Computed values

crystal; space group; case; theory; remark; E_f [eV per atom]; measured
MgHgS2; I-42d; -; SOGGA; -; -0.7; -
BaCaMg4Sb4; Cmme; 2 + 2 superlattice; PBEsol; -; -0.6; -
Zr6Ge2N; P-31m; -; HSE06; -; -0.6; -
AgInSeS; R3m; 1 + 1 superlattice; AM05; -; -0.3; -
VCrB2; C2/m; 2 + 2 superlattice; PBEsol; -; -0.7; -
SrPtSi2Ge; I4mm; -; HSE06; -; -0.7; -
Y2SeSF2; P2/m; 1 + 1 superlattice; PBEsol; -; -2.9; -
ZrTiSiGe; Pmm2; 2 + 2 superlattice; LDA; -; -0.6; -
HfVNi2Ge2; Pmm2; 1 + 1 superlattice; LAK; doubtful: it includes the strain energy of another functional's geometry; -0.3; -
rock-salt VC; Fm-3m; -; MS2; -; -0.4; formation enthalpy = -105.1 kJ/mol (B1, 298 K)
LuScMn2Ru2Si2Ge2; C222; 1 + 1 superlattice; PBEsol; -; -0.6; -
LaNiSnSi; Cmcm; -; PET-OMat-S (machine-learned potential); -; -0.7; -
CrMoB; P4/nbm; 2 + 2 superlattice; HSE06; -; 0.0; -
Ti4Mo; I4/m; -; PET-MAD-S 1.6 (machine-learned potential); -; -0.1; -
AgAu2InBi2; P-4m2; -; PBEsol+D3; -; 0.0; -
CoRu2Sb; P4/mmm; -; r2SCAN; "not the ground state; doubtful: it includes the strain energy of another functional's geometry"; 0.2; -
Zr2TaSb; P4/mmm; -; OFR2; -; -0.4; -
Nb2V2CrMoAl2; Pm; 1 + 1 superlattice; SevenNet-0 (machine-learned potential); -; -0.2; -
Ta3Ti3Ge2; R32; 1 + 1 superlattice; r2SCAN; -; -0.3; -
Zr2MnZn; P4/mmm; -; LAK; doubtful: it includes the strain energy of another functional's geometry; 0.0; -
KTiO3; C2/m; -; LAK; doubtful: it includes the strain energy of another functional's geometry; -2.6; -
HgP2; P63/mmc; -; mBEEF; doubtful: it includes the strain energy of another functional's geometry; 0.1; -
CrB-type vanadium monoboride; -; -; r2SCAN; -; -0.9; formation enthalpy = -138.49 kJ/mol, or -0.71768 eV/atom (298 K)
ZnGePSb; Cc; -; MACE-MPA-0 (machine-learned potential); -; -0.1; -